DFT results

| formula | symmetry | case | functional | remark | result | expt. |
|---|---|---|---|---|---|---|
| rhombohedral Al4C3 | R-3m | - | hybrid DFT (HSE06) | - | computed E$_{g}$^dir 2.898 eV | - |
| trigonal Al$_{2}$Sc$_{4}$CN | P$\bar{3}$m1, #164 | - | DFT (r2SCAN) | - | electron-phonon resistivity at 300 K 85.8 uOhm cm | - |
| monoclinic ordered LiGaSe$_{0.5}$S$_{1.5}$ | C2, #5 | - | rev-vdW-DF2 | - | volume 21.1 Å^3/atom | - |
| rhombohedral ordered In$_{0.5}$Al$_{2.5}$N$_{2}$P | R3, #146 | - | TM | - | ΔE$_{f}$ -0.73 eV atom⁻¹ | - |
| hexagonal Al$_{3}$Ti$_{4}$ | P6/mmm, #191 | - | PET-MAD-S 1.6 (machine-learned potential) | - | volume 16.2 Å^3/atom | - |
| tetragonal VTi$_{3}$C$_{2}$N$_{2}$ | P4mm, #99 | - | SCAN | - | volume 9.5 Å^3/atom | - |
| tetragonal InAu$_{3}$Sb$_{2}$ | I4/mmm, #139 | - | DFT (PBEsol) | - | volume 22.5 Å^3/atom | - |
| monoclinic SnSrS$_{2}$ | Pm, #6 | - | MS1 | - | direction-averaged hole mass m$_{h}$ (harmonic mean) 0.201 m_e | - |
| rhombohedral MoV$_{2}$TiO$_{6}$ | R3, #146 | biaxially strained by -2.4% in the (11$\bar{2}$0) plane | DFT (PBEsol) | - | volume 9.8 Å^3/atom | - |
| hexagonal ZnZr$_{2}$C | P6$_{3}$/mmc, #194 | - | MS2 | - | density of electronic states g(E) within roughly 0.2 eV on either side of the Fermi level 0.747 states/eV per atom | - |
| orthorhombic Al$_{3}$Mo$_{2}$Mn | Cmmm, #65 | - | MS1 | not the ground state | net magnetic moment μ 0.00 μ_B/atom | - |
| orthorhombic TiSi$_{3}$C$_{4}$ | Amm2, #38 | uniaxially strained by +1.5% along [010] | DFT (r2SCAN) | - | lattice constant a 3.132 Å; cell length b 6.410 Å; length of lattice vector c 8.852 Å; crystallographic density D$_{x}$ 3.366 g cm⁻³; ⟨d$_{NN}$⟩ 1.909 Å; shortest center-to-vertex distance in the Si coordination polyhedron 1.889 Å | - |
| CuNiO2 | C2/m | -0.5% biaxial strain in the (001) plane | N12 | - | density of electronic states g(E) within roughly 0.2 eV on either side of the Fermi level 0.326 states/eV per atom; average Fermi velocity 2.444 10⁵ m/s; spin polarization near the Fermi level 89.75 %; maximum local spin moment 1.038 μ_B; strain energy -0.297 meV per atom; average in-plane stress (tensile positive) -1.332 GPa | - |
| Cd2ZnS2Te | Imm2 | - | DFT (r2SCAN) | - | average electron effective mass 0.13 m_e | - |
| YHBr2 | P63/mmc | +1.2% biaxial strain in the (0001) plane | DFT-LDA | - | computed band gap E$_{g}$ 3.20 eV | - |
| wurtzite BeO | - | under uniaxial strain of +2% in the [1$\bar{1}$00] direction, other dimensions fixed | SG4 | - | lowest zone-center optical phonon frequency (negative if imaginary) 321.3 cm^-1; orientationally averaged electronic relative permittivity ε$_{r}$,∞ 3.146; n$_{∞}$ (orientational average) 1.774 | unstrained BeO (alpha, P63mc): electronic permittivity = 3 (300 K, approximate); unstrained BeO (hexagonal, P63mc): refractive index = 1.72 (at 589 nm) |